Crystal; Space group; System; Method; Remark; Surface energy per unit area [J m⁻²]
Pb2CdSnTe4; P4mm; (110) face, slab thickness = 15.8 Å; PBEsol; -; 0.2
MnCoGa; I4mm; (100) face, slab thickness = 7.4 Å; PBEsol; -; 2.1
Pb5Sn2Se7; C2/m; (010) face, slab thickness = 13.4 Å; MS0; doubtful: it includes the strain energy of another functional's geometry; 0.3
Zr6C2O; Pnnm; (010) face, slab thickness = 5.6 Å; r²SCAN; -; 2.3